{"compound": "amorphous InGaZnO4 generated with a cooling rate of 270 K/ps", "system": "O atom (bonded to 3 Ga; 2.68 Å from the defect) at interstitial H (charge -1; as H on metal; nearest metals Ga at 1.6 Å, Ga at 2.3 Å, In at 2.5 Å, Ga at 3.0 Å and Ga at 3.2 Å)", "method": "HSE06 on r2SCAN geometries", "remark": "such values missed their lab check; a learned potential made the glass; usually not the lowest form at this charge", "electric quadrupole coupling constant C_Q of the O-17 nucleus [MHz]": 6.86}